{"formula": "Si-I", "case": "S_Si-Se_Si pair, charge +2, C3v symmetry", "xc": "RPBE at r2SCAN's lattice", "average S–Si bond length (3 bonds of the defect S, 64-site supercell, single k-point) [Å]": 2.291}